First-principles data

We ran r2SCAN on TmTa5B12 (space group P2/m) and found that its energy above the convex hull of competing phases is 51 meV/atom and its N(EF) is 0.25 per eV per atom.